Simulation summary

With HSE, we obtain for the (010) surface plane of CaZn2AlSi (Imm2, No. 44) (film thickness 12.3 Å) a computed VBM–CBM gap of 0.0 eV.